Computed values

| formula | system | method | remark | result |
|---|---|---|---|---|
| Ni2Al3-on-Ni2Al3(10-11) thermal ALD (Al-terminated starting surface, Ni(CO)4 pulse then Al(C2H5)3 pulse) | doses: 10 Pa for 2 s then 100 Pa for 10 s, with 5 s purges | a mean-field microkinetic model on RPBE//rev-vdW-DF2 (worse than guessing on published processes) | this model missed its lab check; growth from the precursor alone may be false; the model has no sink for the precursor's carbon, so any that stays limits growth; the cycles deposit an excess of the co-reactant's metal, with solid C favoured; the co-reactant alone keeps depositing its own metal; not yet steady | net Al gain per ALD cycle at a substrate temperature of 400 °C 1.6 atoms/nm²; net Ni gain per ALD cycle at a substrate temperature of 400 °C 0.00 atoms/nm² |
| thermal ALD of NiAl on Al-terminated NiAl(100) from NiCl2, then AlH(CH3)2 | doses: 10 Pa for 2 s then 100 Pa for 10 s, with 5 s purges | a mean-field microkinetic model on RPBE//rev-vdW-DF2 (worse than guessing on published processes) | this model missed its lab check; growth may be false or begin too cold, as the functionals may put it too far downhill; growth from the precursor alone may be false; saturation is unsure, as dense layers rebuild the surface; the cycles deposit an excess of the co-reactant's metal, off the film's composition, with solid C favoured; the amount may depend on the film's assumed reach; the co-reactant alone keeps depositing its own metal | net Al gain per ALD cycle at a substrate temperature of 200 °C 57 atoms/nm²; net Ni gain per ALD cycle at a substrate temperature of 200 °C 19 atoms/nm² |
| thermal ALD of CuAl2 on Al/Cu-terminated θ-CuAl2(101) from [Cu(iPr-amd)]2, then Al(C2H5)3 | doses: 10 Pa for 2 s then 100 Pa for 10 s, with 5 s purges, iPr-amd: N,N'-diisopropylacetamidinate | a mean-field microkinetic model on RPBE//rev-vdW-DF2 (worse than guessing on published processes) | this model missed its lab check; growth from the precursor alone may be false; the precursor already loosens a ligand as it lands; the model has no sink for the precursor's carbon, so any that stays limits growth; saturation is unsure, as dense layers rebuild the surface; no growth of CuAl2, with solid C favoured; that may be false, as this functional puts deposition too far uphill; not yet steady | net Al gain per ALD cycle at a substrate temperature of 100 °C -0.032 atoms/nm²; net Cu gain per ALD cycle at a substrate temperature of 100 °C 0.15 atoms/nm²; net Al gain per ALD cycle at a substrate temperature of 200 °C 0.00 atoms/nm²; net Cu gain per ALD cycle at a substrate temperature of 200 °C 0.027 atoms/nm² |
| thermal ALD of ZrAl3 on Al-terminated D023-ZrAl3(110) from ZrCl4, then AlH3(N(CH3)3) | doses: 10 Pa for 2 s then 100 Pa for 10 s, with 5 s purges | a mean-field microkinetic model on rev-vdW-DF2 (worse than guessing on published processes) | this model missed its lab check; some by-products' volatility is assumed; the cycles deposit an excess of the co-reactant's metal, off the film's composition; the amount may depend on the film's assumed reach; the co-reactant alone keeps depositing its own metal | net Al gain per ALD cycle at a substrate temperature of 400 °C 1.1e+07 atoms/nm²; net Zr gain per ALD cycle at a substrate temperature of 400 °C 6.7 atoms/nm² |